Calculations on the (10-10) surface of rhombohedral Sc4IrCu2Al intermetallic (R-3m) (4.0 Å film) with DFT-PBEsol yield a surface energy per unit area of 1.65 J/m². With MACE-MPA-0 (machine-learned potential), we obtain for the (001) surface of Pb2SO4F2 (C2/c) (16.4 Å film) a surface energy per unit area of 0.26 J/m². Calculations on the (101) surface of tetragonal Sr2BiF2 (strontium bismuth fluoride) (I4/mmm) (11.6 Å film) with SOGGA (remark: doubtful: it includes the strain energy of another functional's geometry) yield a surface energy per unit area of 0.61 J/m². Calculations on the (110) surface of tetragonal RhCu5 intermetallic (P4/mmm) (7.3 Å film) with vdW-DF3-opt1 (remark: doubtful: it includes the strain energy of another functional's geometry) yield a surface energy per unit area of 2.01 J/m². Calculations on the (101) surface of Ti3MoCu2 (P4/mmm) (11.8 Å film) with PET-OMAD-S (machine-learned potential) yield a surface energy per unit area of 2.31 J/m². Calculations on tetragonal ordered Sr3In0.5Al0.5(100) (I4/mmm) (8.6 Å film) with DFT-PBEsol yield a surface energy per unit area of 0.47 J/m². With DFT (LDA), we obtain for the (11-20) surface of rhombohedral BaSrCuGe (barium strontium copper germanide) (R3m) (10.8 Å film) (remark: doubtful: it includes the strain energy of another functional's geometry) a surface energy per unit area of 0.64 J/m². Calculations on the (100) surface of monoclinic Co2Pt5Ni3 intermetallic (C2/m) (12.2 Å film) with DFT-PBEsol yield a surface energy per unit area of 2.59 J/m².